[HSE06-D3(BJ)//r²SCAN+rVV10] Si(100)-(2×1):F with one F on each dimer atom, etch step (*Si)2(*SiF)SiF + HF(g) → (*Si)2SiF2 + *SiHF (HF breaking the Si-Si dimer bond), periodic surface cell, 1.18 nm² in area (remark: not checked against measurements): E_ads of the reactant prior to reaction (more negative = stronger binding) = -0.22 eV, product energy with respect to the separated reactants = -1.41 eV
[rev-vdW-DF2//r²SCAN+rVV10] 2×1 reconstruction of the clean Si(001) surface, reaction BH3(g) → BH2* + H* (dissociative adsorption) at neighbouring atoms of two dimers in one row (bare Ge and bare Ge), slab model with a 2.36 nm² lateral cell (remark: not checked against measurements): adsorption energy before reaction, E(adsorbed) − E(separated) = -1.63 eV, E_rxn (product vs. separated reactants) = -0.87 eV, energy of the product at the best site found, relative to the separated reactants = -1.68 eV
[r²SCAN+rVV10] α-cristobalite SiO2(101) with 2.4 OSiMe3 and 2.4 OH per nm², reaction O-H* + HfCl4 → O-HfCl3* + HCl (first ligand exchange), 1.63 nm² cell (remark: not checked against measurements): adsorption energy before reaction, E(adsorbed) − E(separated) = -0.97 eV, net reaction energy including product desorption, from separated reactants to separated products = -0.13 eV, reaction energy to the adsorbed product state, referenced to the separated reactants, before desorption = -0.58 eV, desorption energy of the gas-phase product = 0.45 eV
[HSE06-D3(BJ)//r²SCAN+rVV10 with a CCSD(T) cluster correction] β-Si3N4(0001) with 6.0 OH and 6.0 NH per nm², etch step (*N)SiF3 + HF(g) → *NH + SiF4(g) (HF breaking the last Si-N back bond; once the site has reacted with 2 HF), 1.50 nm² cell (remark: not checked against measurements; the reference surface relaxed to a lower form; the surface is metastable, as it has a lower form): E_ads = E(surface + reactant) − E(surface) − E(reactant) = -0.60 eV, reaction energy ΔEr (free reactants → free products) = -0.75 eV, E(adsorbed products) − E(separated reactants) = -0.99 eV, desorption energy E_des of the volatile product = 0.24 eV
[ωB97M-V//r²SCAN+rVV10] otherwise H-terminated 4H-SiC(0001) with bilayer steps, reaction C2H4(g) → C2H4* (addition to dangling bonds; one C atom bonds to each site) at two neighbouring atoms of a step's edge (bare C and bare C), slab model with a 2.62 nm² lateral cell (remark: not checked against measurements): adsorption energy before reaction, E(adsorbed) − E(separated) = -0.30 eV, E_rxn (product vs. separated reactants) = -3.55 eV
[rev-vdW-DF2//r²SCAN+rVV10] otherwise H-covered Ge(001) with a (2×1) reconstruction, reaction GeH4(g) → GeH3* + H* (dissociative adsorption) at the two atoms of one dimer (bare Ge and bare Ge), slab model with a 2.56 nm² lateral cell (remark: not checked against measurements): adsorption energy before reaction, E(adsorbed) − E(separated) = -0.31 eV, E_rxn (product vs. separated reactants) = -1.45 eV
[r²SCAN+rVV10] fluorinated α-Al2O3 (0001) surface with an F coverage of 15.3 nm⁻², ligand transfer F* + HCl → Cl* + HF, which hands Cl to a top Al atom (originally bonded to 3 O and 3 F), periodic surface cell, 1.37 nm² in area (remark: not checked against measurements): E_ads of the reactant prior to reaction (more negative = stronger binding) = -0.14 eV, reaction energy ΔE = E(separated products) − E(separated reactants) = 1.15 eV, reaction energy to the adsorbed products, referenced to the separated reactants, excluding desorption = 1.00 eV, desorption energy of the volatile product = 0.15 eV